[GGA-PBE] TiN, (110) film, about 9 Å thick: electronic DOS in a window of about ±0.2 eV centered on the Fermi energy = 0.409 states/eV per atom
[LAK] BaNCSCl(010) slab in P21/m, #11, 4.6 Å slab: E_vac − E_VBM = 6.77 eV
[GGA-PBEsol] B6N3AsP2 in Cm, #8: atomic volume = 8.8 Å³ per atom
[LDA] β-Ga2O3(001) slab, 5.6 Å slab: electron affinity = 5.52 eV [lab value: Ga2O3 (C2/m): electron affinity = 4 eV (approximate)]
[LDA] NiFe3B2 in Fmm2, #42: electronic DOS in a window of about ±0.4 eV centered on the Fermi energy = 0.684 states/eV per atom, degree of spin polarisation around EF = -22.54 %, maximum local spin moment = 2.155 μ_B
[GGA-PBEsol] NiAgSrAs2 in I-4m2, #119, neutral arsenic vacancy, +2% biaxial strain in the (001) plane, 25-atom supercell: electronic DOS in a window of about ±0.4 eV centered on the Fermi energy = 0.508 states/eV per atom
[r²SCAN] cubic perovskite NiCaH3, calcium-site lead, substituted fraction x = 1/8: electronic DOS in a window of about ±0.4 eV centered on the Fermi energy = 0.172 states/eV per atom
[GGA-PBE] AlSc2N3(001) slab in Immm, #71, 4.6 Å slab: work function = 3.21 eV